Task: estimate the ωB97M-V//ωB97X-D3(BJ) result for gaseous C3F5 (SMILES F[C]1C(F)(F)C1(F)F) (remark: not checked against measurements).
Answer: adiabatic ionisation energy to the rearranged cation 6.52 eV

Q: What does CCSD(T)//ωB97X-D3(BJ) give for gaseous PF3 (name: phosphorus trifluoride) (remark: not checked against measurements)?
A: The adiabatic ionisation energy is 11.34 eV.

Task: estimate the B2GP-PLYP-D3(BJ)//ωB97X-D3(BJ) result for gaseous MnO(OH)2 (name: dihydroxooxomanganese) (remark: not checked against measurements; spin-contaminated; a ground state's spin is unsure).
Answer: adiabatic ionisation energy 9.65 eV

Task: estimate the ωB97M-V//ωB97X-D3(BJ) result for gaseous OsS2 (name: osmium disulfide) (remark: not checked against measurements).
Answer: adiabatic ionisation energy 8.71 eV, electron affinity (vertical) 2.64 eV and adiabatic EA 3.03 eV